DFT results

With r²SCAN with HSE06 band edges, we obtain for $\mathrm{N_{S}}$ in CuAlSeS in I2$_1$2$_1$2$_1$, no. 24 (remark: further charges may be stable) a (0/1-) defect level above the top of the valence band of 0.70 eV and a (0/1-) defect level below the bottom of the conduction band of 1.92 eV.
With r²SCAN+U, we obtain for $\mathrm{V_{O}}^{0}$ in beta-chromium phosphate in Cmcm, no. 63 (site 8f at 0 0.25 0.04, O-rich) a ΔM$_{tot}$ of 0.0 μB.
Calculations on the (110) surface of BaCaGa4O8 in Imm2 (ending in half a plane of Ba over GaO, from the bulk band edges) with r2SCAN yield an ionization potential (IP) of 6.68 eV.
With r²SCAN+rVV10, we obtain for a random alloy of Cu2GeTe2.267Se0.733 in Imm2 a formation energy per atom of -0.13 eV per atom.
Calculations on a (110)-oriented surface of silver thioarsenate in Pmn2$_1$, no. 31 (outermost layer Ag, subsurface S, from the bulk band edges) with r2SCAN yield an ionization potential (IP) of 5.65 eV.
Calculations on $\mathrm{Si_{Ga}}$ in InGaS$_3$ in Cmc2$_1$, no. 36 with r²SCAN+rVV10 with HSE06 band edges (remark: further charges may be stable) yield a N$_{unpaired}$ (q = +1) of 0.00 and a N$_{unpaired}$ (q = 0) of 1.
With r²SCAN with HSE06 band edges, we obtain for $\mathrm{Cl_{S}}$ in SrAgSF in P4/nmm, no. 129 (in the growth that favours it most) (remark: further charges may be stable; The perfect crystal gains by a distortion that a defect or a carrier set off in another calculation, so it is probably unstable at 0 K, and these numbers are for the undistorted form) a defect formation energy at mid-gap of 1.02 eV.
Calculations on $\mathrm{Sb_{Ge}}$ in calcium metagermanate in I4$_1$/a, no. 88 (site 8d at 0 0 0.5) with DD-RSH-CAM yield a (1+/1-) defect level above the top of the valence band of 5.46 eV and a (1+/1-) defect level below the bottom of the conduction band of 0.94 eV.